Computed values

Calculations on 14H-SiC (+0.8% biaxial strain parallel to (0001)) with MACE-MPA-0 (machine-learned potential) yield an E(ε) − E(0) of 2.393 meV atom⁻¹ and a mean in-plane stress (negative in compression) of 4.487 GPa. Calculations on a 2D form of HfNI (both in-plane lattice constants changed by +1%) with optB88-vdW yield an E(ε) − E(0) of 2.705 meV atom⁻¹ and a mean in-plane 2D stress (positive = tensile) of 2.272 N/m.